Calculated properties

Compound	System	Theory	Remark	Result
amorphous In-Zn oxide (In:Zn = 1:3)	O atom (of a hydroxyl; neighbours Zn at 1.97 Å (which has 4 O), Zn at 2.07 Å (4 O), In at 2.27 Å (5 O); H at 0.969 Å; 0.97 Å from the defect) at interstitial H (charge +1; as a hydroxyl; nearest metals Zn at 2.4 Å, Zn at 2.5 Å, Zn at 2.7 Å, In at 2.8 Å and Zn at 3.0 Å), 1 eV broadening, energy scale calibrated to ZnO's measured peak	LAK with a full core hole on r2SCAN geometries	not checked against measurements; a learned potential made the glass	absolute height of the 1st of 2 peaks in the oxygen K-edge absorption spectrum 1.30 Mb; O K-edge XANES peak height (absolute cross section, 2nd of 2 peaks) 0.99 Mb
amorphous InGaZnO_x (In/Ga/Zn molar ratio 2/1/3)	O atom (neighbours Zn at 1.91 Å (which has 4 O), Ga at 1.91 Å (4 O), Zn at 1.96 Å (4 O), In at 2.26 Å (6 O); 2.78 Å from the defect) at an O vacancy (charge 0; the missing O was bonded to 2 In and 1 Zn; nearest metals In at 2.0 Å, Zn at 2.3 Å, In at 2.6 Å, Zn at 2.6 Å and In at 3.0 Å), spectral broadening 1 eV, measured ZnO peak used as the energy calibration standard	r2SCAN with half a core hole	not checked against measurements; a learned potential made the glass; it may ionize in a larger cell	absolute height of the 1st of 4 peaks in the oxygen K-edge absorption spectrum 0.91 Mb; O K-edge XANES peak height (absolute cross section, 2nd of 4 peaks) 1.18 Mb; O K-edge absorption cross section at the 3rd of 4 peaks 1.06 Mb; oxygen K-edge X-ray absorption cross section at peak 4 of 4 0.50 Mb
amorphous InGaZnO_x (In/Ga/Zn molar ratio 10/1/1)	O atom (neighbours In at 2.01 Å (which has 6 O), In at 2.10 Å (6 O), In at 2.11 Å (6 O)), quenched sample no. 7, free of defects, convolved with a 1 eV broadening function, energies calibrated on the observed peak of ZnO	r2SCAN with a full core hole	not checked against measurements; a learned potential made the glass	absolute height of the 1st of 5 peaks in the oxygen K-edge absorption spectrum 0.81 Mb; O K-edge XANES peak height (absolute cross section, 2nd of 5 peaks) 0.77 Mb; O K-edge absorption cross section at the 3rd of 5 peaks 0.64 Mb; oxygen K-edge X-ray absorption cross section at peak 4 of 5 0.46 Mb; oxygen K-edge X-ray absorption cross section at peak 5 of 5 0.48 Mb
amorphous InGaZnO_x (In/Ga/Zn molar ratio 4/2/3)	O atom (neighbours Ga at 1.84 Å (which has 4 O), Ga at 1.86 Å (4 O), In at 2.12 Å (6 O)), quenched sample no. 5, free of defects, convolved with a 1 eV broadening function, energies calibrated on the observed peak of ZnO	r2SCAN with half a core hole	not checked against measurements; a learned potential made the glass	absolute height of the 1st of 2 peaks in the oxygen K-edge absorption spectrum 0.65 Mb; O K-edge XANES peak height (absolute cross section, 2nd of 2 peaks) 1.43 Mb
amorphous InGaZnO_x (In/Ga/Zn molar ratio 1/4/1)	O atom (neighbours Ga at 1.81 Å (which has 4 O), Ga at 1.94 Å (6 O), Ga at 1.98 Å (5 O)), quenched sample no. 1, free of defects, convolved with a 1 eV broadening function, energies calibrated on the observed peak of ZnO	LAK with a full core hole on r2SCAN geometries	not checked against measurements; a learned potential made the glass	absolute height of the 1st of 3 peaks in the oxygen K-edge absorption spectrum 1.05 Mb; O K-edge XANES peak height (absolute cross section, 2nd of 3 peaks) 0.85 Mb; O K-edge absorption cross section at the 3rd of 3 peaks 0.70 Mb
amorphous InGaZnO_x (In/Ga/Zn molar ratio 2/3/1)	O atom (neighbours Ga at 1.83 Å (which has 4 O), In at 2.07 Å (6 O), In at 2.21 Å (6 O)), quenched sample no. 3, free of defects, convolved with a 1 eV broadening function, energies calibrated on the observed peak of ZnO	LAK with a full core hole on r2SCAN geometries	not checked against measurements; a learned potential made the glass	absolute height of the 1st of 3 peaks in the oxygen K-edge absorption spectrum 0.77 Mb; O K-edge XANES peak height (absolute cross section, 2nd of 3 peaks) 1.12 Mb; O K-edge absorption cross section at the 3rd of 3 peaks 0.35 Mb
amorphous oxide of In and Ga in the atomic ratio 2:1	O atom (neighbours Ga at 1.81 Å (which has 4 O), In at 2.13 Å (5 O), In at 2.15 Å (7 O); 2.25 Å from the defect) at an O vacancy (charge +2; the missing O was bonded to 2 In and 2 Ga; nearest metals Ga at 2.2 Å, In at 2.6 Å, In at 2.7 Å, Ga at 2.7 Å and Ga at 3.4 Å), spectral broadening 1 eV, measured ZnO peak used as the energy calibration standard	r2SCAN with half a core hole	not checked against measurements; a learned potential made the glass	absolute height of the 1st of 3 peaks in the oxygen K-edge absorption spectrum 1.08 Mb; O K-edge XANES peak height (absolute cross section, 2nd of 3 peaks) 0.86 Mb; O K-edge absorption cross section at the 3rd of 3 peaks 0.78 Mb
non-crystalline InGaZnO4 formed by cooling at 270 kelvin per picosecond	O atom (neighbours Zn at 1.92 Å (which has 4 O), In at 2.08 Å (6 O), In at 2.09 Å (5 O)), sample from quench run 5, no defects, structurally rearranged to lower energy, line broadening of 1 eV, absolute energy scale set by the measured peak of ZnO	r2SCAN with a full core hole	not checked against measurements; a learned potential made the glass	absolute height of the 1st of 2 peaks in the oxygen K-edge absorption spectrum 0.94 Mb; O K-edge XANES peak height (absolute cross section, 2nd of 2 peaks) 0.81 Mb
amorphous InGaZnO_x (In/Ga/Zn molar ratio 3/2/1)	O atom (of a hydroxyl; neighbours Zn at 2.05 Å (which has 5 O), In at 2.16 Å (6 O), In at 2.63 Å (6 O); H at 0.975 Å; 0.97 Å from the defect) at interstitial H (charge +1; as a hydroxyl; nearest metals Zn at 2.4 Å, Ga at 2.5 Å, In at 2.6 Å, In at 2.9 Å and Ga at 3.0 Å), spectral broadening 1 eV, measured ZnO peak used as the energy calibration standard	r2SCAN with a full core hole	not checked against measurements; a learned potential made the glass	absolute height of the 1st of 2 peaks in the oxygen K-edge absorption spectrum 1.00 Mb; O K-edge XANES peak height (absolute cross section, 2nd of 2 peaks) 1.36 Mb
amorphous InGaZnO_x (In/Ga/Zn molar ratio 2/1/1)	O atom (neighbours Ga at 1.86 Å (which has 4 O), In at 2.25 Å (4 O), Zn at 2.25 Å (4 O), In at 2.29 Å (6 O); 2.45 Å from the defect) at an O vacancy (charge 0; the missing O was bonded to 1 In, 1 Ga and 1 Zn; nearest metals Ga at 1.5 Å, In at 1.7 Å, Zn at 2.0 Å, Ga at 3.1 Å and Zn at 3.5 Å), spectral broadening 1 eV, measured ZnO peak used as the energy calibration standard	r2SCAN with a full core hole	not checked against measurements; a learned potential made the glass	absolute height of the 1st of 2 peaks in the oxygen K-edge absorption spectrum 1.20 Mb; O K-edge XANES peak height (absolute cross section, 2nd of 2 peaks) 0.96 Mb
amorphous In-Ga-Zn oxide (In:Ga:Zn = 3:1:1)	O atom (neighbours In at 2.15 Å (which has 5 O), In at 2.17 Å (5 O), In at 2.27 Å (6 O), In at 2.38 Å (6 O); 2.65 Å from the defect) at an O vacancy (charge +2; the missing O was bonded to 4 In; nearest metals In at 2.2 Å, In at 2.4 Å, In at 2.5 Å, In at 2.8 Å and Zn at 3.3 Å), 1 eV broadening, energy scale calibrated to ZnO's measured peak	r2SCAN with half a core hole	not checked against measurements; a learned potential made the glass; includes a lasting rearrangement of the glass	absolute height of the 1st of 2 peaks in the oxygen K-edge absorption spectrum 1.42 Mb; O K-edge XANES peak height (absolute cross section, 2nd of 2 peaks) 0.87 Mb
amorphous InGaZnO_x (In/Ga/Zn molar ratio 1/2/1)	O atom (of a hydroxyl; neighbours Ga at 1.89 Å (which has 5 O), Zn at 2.00 Å (4 O); H at 0.976 Å; 0.98 Å from the defect) at interstitial H (charge +1; as a hydroxyl; nearest metals Ga at 2.4 Å, Zn at 2.6 Å, Ga at 2.7 Å, Ga at 3.3 Å and In at 3.4 Å), spectral broadening 1 eV, measured ZnO peak used as the energy calibration standard	LAK with a full core hole on r2SCAN geometries	not checked against measurements; a learned potential made the glass	height of the only peak in the O K-edge absorption cross-section 1.70 Mb
amorphous oxide of Ga and Zn in the atomic ratio 1:1	O atom (neighbours Ga at 1.75 Å (which has 3 O), Zn at 1.89 Å (4 O), Zn at 1.91 Å (4 O); 3.47 Å from the defect) at an O vacancy (charge +2; the missing O was bonded to 2 Ga and 1 Zn; nearest metals Zn at 2.0 Å, Ga at 2.2 Å, Ga at 2.9 Å, Zn at 3.3 Å and Ga at 3.5 Å), spectral broadening 1 eV, measured ZnO peak used as the energy calibration standard	LAK with a full core hole on r2SCAN geometries	not checked against measurements; a learned potential made the glass	absolute height of the 1st of 4 peaks in the oxygen K-edge absorption spectrum 0.37 Mb; O K-edge XANES peak height (absolute cross section, 2nd of 4 peaks) 1.21 Mb; O K-edge absorption cross section at the 3rd of 4 peaks 0.75 Mb; oxygen K-edge X-ray absorption cross section at peak 4 of 4 0.49 Mb
amorphous oxide of In and Zn in the atomic ratio 1:2	O atom (neighbours Zn at 1.93 Å (which has 4 O), Zn at 1.97 Å (4 O), Zn at 1.97 Å (4 O), In at 2.20 Å (5 O); 2.74 Å from the defect) at an O vacancy (charge 0; the missing O was bonded to 2 In and 2 Zn; nearest metals Zn at 1.7 Å, In at 2.1 Å, In at 2.1 Å, Zn at 2.7 Å and Zn at 3.3 Å), spectral broadening 1 eV, measured ZnO peak used as the energy calibration standard	r2SCAN with half a core hole	not checked against measurements; a learned potential made the glass; it may ionize in a larger cell	absolute height of the 1st of 3 peaks in the oxygen K-edge absorption spectrum 1.01 Mb; O K-edge XANES peak height (absolute cross section, 2nd of 3 peaks) 0.47 Mb; O K-edge absorption cross section at the 3rd of 3 peaks 0.46 Mb
amorphous In-Zn oxide (In:Zn = 2:1)	O atom (neighbours In at 2.04 Å (which has 4 O), In at 2.10 Å (5 O), In at 2.34 Å (5 O), In at 2.47 Å (6 O); 2.39 Å from the defect) at an O vacancy (charge +2; the missing O was bonded to 3 In and 1 Zn; nearest metals In at 2.3 Å, In at 2.3 Å, In at 2.6 Å, Zn at 2.7 Å and In at 3.3 Å), 1 eV broadening, energy scale calibrated to ZnO's measured peak	r2SCAN with half a core hole	not checked against measurements; a learned potential made the glass; includes a lasting rearrangement of the glass	absolute height of the 1st of 2 peaks in the oxygen K-edge absorption spectrum 1.38 Mb; O K-edge XANES peak height (absolute cross section, 2nd of 2 peaks) 0.83 Mb
amorphous In-Ga oxide (In:Ga = 1:5)	O atom (neighbours Ga at 1.89 Å (which has 4 O), Ga at 1.95 Å (5 O), In at 2.31 Å (6 O), In at 2.57 Å (6 O)), defect-free, quenched sample 7, 1 eV broadening, energy scale calibrated to ZnO's measured peak	LAK with a full core hole on r2SCAN geometries	not checked against measurements; a learned potential made the glass	absolute height of the 1st of 2 peaks in the oxygen K-edge absorption spectrum 1.31 Mb; O K-edge XANES peak height (absolute cross section, 2nd of 2 peaks) 0.68 Mb
amorphous InGaZnO_x (In/Ga/Zn molar ratio 1/3/6)	mean spectrum of 8 random O atoms, quenched sample no. 6, free of defects, convolved with a 1 eV broadening function, energies calibrated on the observed peak of ZnO	LAK with a full core hole on r2SCAN geometries	not checked against measurements; a learned potential made the glass	height of the only peak in the O K-edge absorption cross-section 0.99 Mb
amorphous oxide of In and Zn in the atomic ratio 5:1	O atom (neighbours In at 2.22 Å (which has 6 O), In at 2.22 Å (5 O), In at 2.25 Å (6 O), In at 2.29 Å (5 O); 2.43 Å from the defect) at an O vacancy (charge +2; the missing O was bonded to 3 In; nearest metals In at 2.3 Å, In at 2.4 Å, In at 2.4 Å, In at 3.2 Å and In at 3.5 Å), spectral broadening 1 eV, measured ZnO peak used as the energy calibration standard	r2SCAN with half a core hole	not checked against measurements; a learned potential made the glass	absolute height of the 1st of 2 peaks in the oxygen K-edge absorption spectrum 1.50 Mb; O K-edge XANES peak height (absolute cross section, 2nd of 2 peaks) 0.82 Mb
amorphous InGaZnO_x (In/Ga/Zn molar ratio 5/1/3)	O atom (neighbours Zn at 2.02 Å (which has 5 O), In at 2.03 Å (5 O), In at 2.05 Å (6 O)), quenched sample no. 5, free of defects, convolved with a 1 eV broadening function, energies calibrated on the observed peak of ZnO	r2SCAN with half a core hole	not checked against measurements; a learned potential made the glass	absolute height of the 1st of 3 peaks in the oxygen K-edge absorption spectrum 1.02 Mb; O K-edge XANES peak height (absolute cross section, 2nd of 3 peaks) 0.97 Mb; O K-edge absorption cross section at the 3rd of 3 peaks 0.72 Mb
amorphous InGaZnO_x (In/Ga/Zn molar ratio 1/3/2)	O atom (neighbours Ga at 1.86 Å (which has 4 O), Zn at 2.03 Å (4 O), Zn at 2.11 Å (4 O), In at 2.27 Å (6 O)), quenched sample no. 8, free of defects, convolved with a 1 eV broadening function, energies calibrated on the observed peak of ZnO	LAK with a full core hole on r2SCAN geometries	not checked against measurements; a learned potential made the glass	absolute height of the 1st of 2 peaks in the oxygen K-edge absorption spectrum 1.60 Mb; O K-edge XANES peak height (absolute cross section, 2nd of 2 peaks) 0.38 Mb
amorphous oxide of Ga and Zn in the atomic ratio 1:2	O atom (neighbours Zn at 1.94 Å (which has 4 O), Zn at 1.96 Å (4 O), Zn at 2.12 Å (4 O), Zn at 2.12 Å (4 O)), quenched sample no. 1, free of defects, convolved with a 1 eV broadening function, energies calibrated on the observed peak of ZnO	LAK with a full core hole on r2SCAN geometries	not checked against measurements; a learned potential made the glass	absolute height of the 1st of 2 peaks in the oxygen K-edge absorption spectrum 1.11 Mb; O K-edge XANES peak height (absolute cross section, 2nd of 2 peaks) 0.44 Mb
amorphous form of Ga2O3	O atom (neighbours Ga at 1.83 Å (which has 4 O), Ga at 1.94 Å (5 O), Ga at 2.09 Å (5 O); 1.63 Å from the defect) at an O vacancy (charge +2; the missing O was bonded to 3 Ga; nearest metals Ga at 1.9 Å, Ga at 1.9 Å, Ga at 2.0 Å, Ga at 3.1 Å and Ga at 3.2 Å), spectral broadening 1 eV, measured ZnO peak used as the energy calibration standard	LAK with a full core hole on r2SCAN geometries	not checked against measurements; a learned potential made the glass	absolute height of the 1st of 3 peaks in the oxygen K-edge absorption spectrum 1.57 Mb; O K-edge XANES peak height (absolute cross section, 2nd of 3 peaks) 0.73 Mb; O K-edge absorption cross section at the 3rd of 3 peaks 0.41 Mb
amorphous In-Ga-Zn oxide (In:Ga:Zn = 4:1:1)	O atom (neighbours In at 2.09 Å (which has 5 O), In at 2.10 Å (5 O), In at 2.13 Å (5 O), In at 2.26 Å (5 O); 2.72 Å from the defect) at an O vacancy (charge 0; the missing O was bonded to 3 In and 2 Zn; nearest metals In at 1.5 Å, In at 2.3 Å, In at 2.4 Å, Zn at 2.4 Å and Zn at 2.5 Å), 1 eV broadening, energy scale calibrated to ZnO's measured peak	r2SCAN with half a core hole	not checked against measurements; a learned potential made the glass	absolute height of the 1st of 3 peaks in the oxygen K-edge absorption spectrum 1.08 Mb; O K-edge XANES peak height (absolute cross section, 2nd of 3 peaks) 1.08 Mb; O K-edge absorption cross section at the 3rd of 3 peaks 0.39 Mb
amorphous oxide of Ga and Zn in the atomic ratio 1:5	O atom (neighbours Ga at 1.83 Å (which has 4 O), Zn at 1.99 Å (4 O), Zn at 2.02 Å (4 O), Zn at 2.27 Å (5 O)), quenched sample no. 6, free of defects, convolved with a 1 eV broadening function, energies calibrated on the observed peak of ZnO	LAK with a full core hole on r2SCAN geometries	not checked against measurements; a learned potential made the glass	height of the only peak in the O K-edge absorption cross-section 0.94 Mb